Calculated properties

LDA on r²SCAN+rVV10 geometries run on M-phase (P21/c) Hf0.5Zr0.5O2 (-111) film with 5 layers of metal ions and vacuum on both sides, layered Hf/Zr ordering, 4 adsorbed H2O per face, 44 Å² surface cell (remark: not checked against measurements) finished: E_rel w.r.t. monoclinic P21/c bulk and H2O(g) at 0 K = -228.4 meV per cation